First-principles data

compound & space group & system & theory & remark & lowest zone-center optical phonon frequency (negative if imaginary) [cm^-1] \\
\hline
In3GaAlN5 & Cm & - & SevenNet-l3i5 (machine-learned potential) & - & 94.98 \\
Pb2OSe & No. 115 & - & LDA & - & -164.1 \\
tetragonal perovskite barium titanate & - & +2.4% biaxial strain parallel to (100), zero out-of-plane strain & PET-OMAD-S (machine-learned potential) & - & -223.7 \\
TaWC2 & No. 164 & - & r²SCAN & - & 129.8 \\
ordered Sn0.1Si0.9 & No. 119 & -1% [001] uniaxial strain & GGA-PBEsol & - & 66.71 \\
ordered Sn0.25Ge0.75S & No. 12 & - & PET-OMAD-S (machine-learned potential) & - & -70.16 \\
LaScTa2O8 & No. 3 & - & GGA-PBE & - & 49.39 \\
B6AlP7 & No. 160 & - & PET-MAD-S 1.6 (machine-learned potential) & - & 87.25 \\
MgZn2Se3 & No. 156 & - & MACE-MPA-0 (machine-learned potential) & - & 45.84 \\
NbS2 & P-3m1 & - & PBE+D3(BJ) & - & 234.2 \\
herzenbergite (tin monosulfide) & - & (100) plane strained biaxially by -2.4% & LDA & - & 39.61 \\
LaBiGa2O6 & No. 121 & - & SevenNet-l3i5 (machine-learned potential) & - & -165.7 \\
ordered Hf0.5Zr0.5O2 & No. 115 & - & GGA-PBE & doubtful & 67.20 \\
MnFe & No. 123 & - & LDA & doubtful & 146.9 \\
ordered Sn0.25Si0.75 & No. 115 & (001) plane strained biaxially by +1.5% & PET-OMat-S (machine-learned potential) & - & 103.6 \\
CdZnSeTe & No. 156 & -4.5% [1-100] uniaxial strain & PET-MAD-S 1.6 (machine-learned potential) & - & 38.53 \\